BaLaRuIn2 [P4/mmm, tetragonal] by DFT (r2SCAN) → bare conduction-electron plasma energy Ep 3.58 eV, minimum unscreened ħω_p over polarizations 3.09 eV, lowest plasmon excitation energy 12.20 eV, solar absorptance at zero transmittance 53 %, light transmittance τv of a 10 nm layer 28 %, hyperbolic window width 0.00 eV
Ti4MnCo5 [P4/mmm, tetragonal] by DFT (r2SCAN) → bare conduction-electron plasma energy Ep 3.37 eV, minimum unscreened ħω_p over polarizations 3.00 eV, lowest plasmon excitation energy 15.75 eV, solar absorptance at zero transmittance 48 %, light transmittance τv of a 10 nm layer 18 %, hyperbolic window width 0.00 eV
Ba2IrPdZn6 [Fm-3m, cubic] by DFT (r2SCAN) → bare conduction-electron plasma energy Ep 3.62 eV, lowest plasmon excitation energy 10.68 eV, solar absorptance at zero transmittance 59 %, light transmittance τv of a 10 nm layer 40 %, mean imaginary dielectric constant ε₂ due to interband transitions at wavelengths of 800 to 2500 nm 9.2
CaYNi2Al4 [Amm2] by DFT (r2SCAN) → bare conduction-electron plasma energy Ep 4.05 eV, minimum unscreened ħω_p over polarizations 3.59 eV, lowest plasmon excitation energy 14.28 eV, solar absorptance at zero transmittance 43 %, light transmittance τv of a 10 nm layer 27 %, hyperbolic window width 0.00 eV
In8Ga2Sn [C2/m, monoclinic] by DFT (r2SCAN) → bare conduction-electron plasma energy Ep 7.51 eV, minimum unscreened ħω_p over polarizations 7.23 eV, lowest plasmon excitation energy 11.59 eV, LSPR quality factor −ε′/ε″ (λ = 633 nm) 2.2, solar absorptance at zero transmittance 11 %, light transmittance τv of a 10 nm layer 13 %
Zr3Cu2In3 [P-62m] by DFT (r2SCAN) → bare conduction-electron plasma energy Ep 2.35 eV, minimum unscreened ħω_p over polarizations 2.16 eV, lowest plasmon excitation energy 14.20 eV, solar absorptance at zero transmittance 45 %, light transmittance τv of a 10 nm layer 22 %, hyperbolic window width 0.00 eV
filled skutterudite PrOs4Sb12 by DFT (r2SCAN) → bare conduction-electron plasma energy Ep 1.89 eV, lowest plasmon excitation energy 16.51 eV, solar absorptance at zero transmittance 53 %, light transmittance τv of a 10 nm layer 22 %, mean imaginary dielectric constant ε₂ due to interband transitions at wavelengths of 800 to 2500 nm 9.4
TiV2Mo3B4 [Amm2, orthorhombic] by DFT (r2SCAN) → bare conduction-electron plasma energy Ep 3.23 eV, minimum unscreened ħω_p over polarizations 3.12 eV, lowest plasmon excitation energy 23.76 eV, solar absorptance at zero transmittance 41 %, light transmittance τv of a 10 nm layer 18 %, hyperbolic window width 0.00 eV